| formula | case | method | remark | result |
|---|---|---|---|---|
| non-defective Si–O linkage near the a-SiO2/a-InGaZnO4 heterointerface (model 2) | 2.1 Å into the amorphous SiO2 from interface 1, total charge 0, reaction: Si-O + H2 → Si-H + H-O | RPBE | one path at one site in one model; may include a change elsewhere in the stack; not checked against measurements | reverse reaction barrier 0.97 eV |
| •C≡C3 dangling-bond defect centered on a top-layer Si site near the SiO2/4H-SiC{0001} interface (model 4) | 0.9 Å into the 4H-SiC from interface 1, the Si face, (0001), of 4H-SiC against SiO2, total charge 0, reaction: C-H + H2O → C-OH + H2 | HSE | one path at one site in one model; the products have a lower arrangement; not checked against measurements | reverse reaction barrier 1.90 eV; energy of the final state relative to the initial state 2.93 eV |
| α-quartz SiO2(0001) surface with 9.7 F atoms/nm² | etch step (*O)SiF3 + HF(g) + HF(g) → *OH + HF(g) + SiF4(g) (HF breaking the last Si-O back bond, with a second HF as the proton's relay; once the site has reacted with 1 HF), 1.44 nm² surface cell | RPBE//r²SCAN+rVV10 | r2SCAN+rVV10 missed its lab check on barriers; a higher saddle may lie on the way; the saddle covers only a later part of the step; the saddle covers only part of the step | activation energy of the reverse reaction starting from the adsorbed products 2.48 eV |
| V_O near the a-Al2O3/a-InGaZn4O7 interface | 1.9 Å into the amorphous Al2O3 from interface 1, total charge +2, reaction: H in the O vacancy + H on a nearby anion → the vacancy + H2 | HISS | one path at one site in one model; not checked against measurements | reverse reaction barrier 0.64 eV |
| SiO2 on Si0.75Ge0.25(110) strained to Si | Si dangling bond (backed by three Si, a centre of the Pb family) near the interface, 0.9 Å into the Si0.75Ge0.25 from interface 1, total charge 0, reaction: Si• + H2O → Si-OH + H | HSE | one path at one site in one model; the bonds that change differ from those named; the released atom ends up bonded, not free; not checked against measurements | reverse reaction barrier 0.75 eV |
| regular network O atom close to the interface of amorphous Al2O3 on amorphous InGaZnO4 | 1.2 Å into the amorphous Al2O3 from interface 1, total charge +1, reaction: O-H → H on another O, sought towards the channel's middle | HSE | one path at one site in one model; the products have a lower arrangement; not checked against measurements | reverse reaction barrier 1.04 eV; energy of the final state relative to the initial state -0.75 eV |
| Si0.5Ge0.5(100)-2×1 with one H saturating the dangling bond of each dimer atom | etch step (*Si)Si(OH)3 + H2O(g) + H2O(g) → *SiH + H2O(g) + Si(OH)4(g) (H2O breaking the last Si-Si back bond, with a second H2O as the proton's relay; once the site has reacted with 2 H2O), reactant geometry at the Si center: r(Si-O) = 1.63, 1.64, 1.65 Å, r(Si-Si) = 2.36 Å, the 2.36 Å bond dissociates, in-plane cell area 1.22 nm² | HSE06-D3(BJ)//r²SCAN+rVV10 with a CCSD(T) cluster correction | r2SCAN+rVV10 missed its lab check on barriers; may include the relief of strain in an etched pit; one random arrangement of the alloy | activation energy of the reverse reaction starting from the adsorbed products 2.17 eV |
| Nb(110) with 3.3 F/nm² on the terrace | etch step *NbF3 + *F → NbF4(g) (the Nb is an adatom, and takes F from the terrace), 1.23 nm² surface cell | rev-vdW-DF2//r²SCAN+rVV10 | not checked against measurements; a higher saddle may lie on the way; the product is barely a minimum | activation energy of the reverse reaction, measured from the adsorbed products 0.00 eV |
| Si(111):H with one H per top Si | etch step Cl(g) → Cl (on the site's own Si), with the surface's Si-Si (the named bond) parted (the first reaction of Cl• near the Si-Si back bond of (*Si)2SiCl2; once the site has reacted with 1 HCl), 1.15 nm² surface cell | RPBE//r²SCAN+rVV10 | r2SCAN+rVV10 missed its lab check on barriers; a barrierless path may exist; another bond may react more easily; its electronic state is in doubt; semilocal DFT tends to lower or remove radicals' barriers; the etchant has already bound at the start; the path was followed in a higher electronic state; the saddle covers only part of the step; the saddle may be that of another motion | activation energy of the reverse reaction 0.66 eV |
| a Ga dangling bond (backed by three N) near the interface of SiO2 on the polar faces of GaN | 0.7 Å into the GaN from interface 1, the Ga face, (0001), of GaN against SiO2, total charge 0, reaction: among the atoms of Ga• + HF, a step that breaks Ga-O, Ga-F, Ga-O and O-H and forms Ga-F and H-H | RPBE | one path at one site in one model; a more direct path may be much lower; may include a change elsewhere in the stack; more than one step, with one saddle converged; not checked against measurements | reverse reaction barrier 0.89 eV |
| an As dangling bond (backed by one Al, one Ga and one In) near the interface of Al2O3 on As-terminated In0.5Ga0.5As(001) | 1.0 Å into the In0.5Ga0.5As from interface 2, the lower As-terminated (001) face of In0.5Ga0.5As against Al2O3, total charge +1, reaction: As-H → bare As + H in a nearby bond | HISS | one path at one site in one model; the bonds that change differ from those named; an end point may not be fully relaxed; more than one step, with one saddle converged; the products have a lower arrangement; not checked against measurements | reverse reaction barrier 0.78 eV |
| near-interface Ga dangling bond with three N back-bonds at Si3N4 on both polar faces of GaN | 0.6 Å into the GaN from interface 1, the Ga face, (0001), of GaN against Si3N4, total charge 0, reaction: Ga• + H2 → Ga-H + H | HSE | one path at one site in one model; a route with other bond changes is lower; the released atom ends up bonded, not free; an end point may not be fully relaxed; more than one step, with one saddle converged; not checked against measurements | reverse reaction barrier 0.29 eV |
| regular Ga-O bond near the a-HfO2/a-InGa3Zn2O8 interface | 2.2 Å into the amorphous InGa3Zn2O8 from interface 1, total charge 0, reaction: Ga-O + NH3 → Ga-NH2 + H-O | r²SCAN | one path at one site in one model; more than one step, with one saddle converged; the products have a lower arrangement; not checked against measurements | reverse reaction barrier 0.02 eV |
| V_O near the a-HfO2/a-Al2O3 interface | 5.5 Å into the amorphous HfO2 from interface 1, total charge +2, reaction: H in the O vacancy + H on a nearby anion → the vacancy + H2 | HISS | one path at one site in one model; not checked against measurements | reverse reaction barrier 0.31 eV |
| Ru(0001) with 4.0 Cl per nm² on its terrace | etch step *RuO + *Cl → RuOCl(g) (the Ru is an adatom, and takes Cl from the terrace), 1.01 nm² cell | rev-vdW-DF2//r²SCAN+rVV10 | not checked against measurements; a higher saddle may lie on the way; the product is barely a minimum | activation energy of the reverse reaction, measured from the adsorbed products 0.01 eV |
| regular Si-N bond near the interface of nitrided SiO2 on Si(001) | 1.5 Å into the amorphous SiO2 from interface 1, total charge 0, reaction: Si-N + H2 → Si-H + H-N | RPBE | one path at one site in one model; may include a change elsewhere in the stack; not checked against measurements | reverse reaction barrier 1.73 eV |
| hydroxylated β-Ga2O3(010) with 5.8 terminal and 5.8 bridging OH/nm² | reaction O-GaMe2* + O → O-GaMe(CH2)* + OH (hydrogen abstraction by a radical; following O-H* + GaMe3 → O-GaMe2* + CH4; the grafted Ga is bonded to one O and one OH of the surface), 1.37 nm² surface cell | ωB97M-V//r²SCAN+rVV10 | not checked against measurements; a spin crossing wasn't calculated; its electronic state is in doubt | reverse reaction barrier relative to the adsorbed product state 0.73 eV; overall reaction barrier, maximum energy rise from any state to a subsequent state, including product desorption 0.44 eV |
| Si_3≡Si• defect near the interface of the HfO2/SiO2/Si(001) stack | 0.4 Å into the Si from interface 1, the upper (001) face of Si against SiO2, total charge +1, reaction: Si-H → bare Si + H in a nearby bond | r²SCAN | one path at one site in one model; the products have a lower arrangement; the same calculation in HSE06 missed its lab check | reverse reaction barrier 0.57 eV |
| W(110) with 3.5 Cl per nm² on its terrace | etch step *WCl3 + *Cl → WCl4(g) (the W is an adatom, and takes Cl from the terrace), 1.13 nm² cell | RPBE//r²SCAN+rVV10 | not checked against measurements; a higher saddle may lie on the way; a structure isn't fully relaxed | activation energy of the reverse reaction, measured from the adsorbed products 0.17 eV |
| normal Ge-Ge bond near the interface between Ge(001) and GeO2 | 1.1 Å into the Ge from interface 1, total charge 0, reaction: Ge-Ge + H2 → Ge-H + H-Ge | HSE | one path at one site in one model; not checked against measurements | reverse reaction barrier 1.63 eV |
| V_O near the a-HfO2/a-SiO2 interface | 5.4 Å into the amorphous SiO2 from interface 1, total charge 0, reaction: Si-Si + H2 → Si-H + H-Si | r²SCAN+rVV10 | one path at one site in one model; the products have a lower arrangement; not checked against measurements | reverse reaction barrier 1.71 eV; energy of the final state relative to the initial state 1.55 eV |
| N-Si2 dangling bond near the polar Al0.25Ga0.75N/Si3N4 interfaces | 1.8 Å into the amorphous Si3N4 from interface 2, the N face, (000-1), of Al0.25Ga0.75N against Si3N4, total charge 0, reaction: among the atoms of N• + H2, a step that breaks N-H and N-H and forms N-Si, N-H and Si-H | LC-ωPBE | one path at one site in one model; a more direct path may be much lower; the dangling bond's spin starts on another atom; more than one step, with one saddle converged; the products have a lower arrangement; not checked against measurements | reverse reaction barrier 0.20 eV |
| hydroxylated monoclinic HfO2(-111), with 2.3 terminal OH, 2.3 bridging OH and 2.3 H2O per nm² | reaction O-H* + SiMe3(NMe2) → O-SiMe3* + HNMe2 (first ligand exchange), 1.31 nm² supercell | RPBE//r²SCAN+rVV10 | r2SCAN+rVV10 missed its lab check on barriers; a higher saddle may lie on the way; a lower path may exist; the by-product is still bonded | reverse barrier height measured from the adsorbed product state -0.20 eV |
| an O vacancy near the interface of amorphous HfO2 on amorphous In3GaZn2O8 | 2.9 Å into the amorphous In3GaZn2O8 from interface 1, total charge 0, reaction: the O vacancy + H2 → 2 H on its cations | r²SCAN+rVV10 | one path at one site in one model; not checked against measurements | reverse reaction barrier 1.14 eV |